Calculated properties

* Nb2Ru3Cd (P-3m1): r²SCAN mass per unit volume 10.54 g/cc, energy above the convex hull of competing phases 9 meV/atom, crystal binding energy relative to isolated atoms 5.72 eV/atom, electronic DOS g(E$_{F}$) 0.17 per eV per atom
* Y3GeN2 (P63/mmc): r²SCAN mass per unit volume 5.76 g/cc, energy above the convex hull of competing phases 106 meV/atom, crystal binding energy relative to isolated atoms 5.83 eV/atom, electronic DOS g(E$_{F}$) 0.17 per eV per atom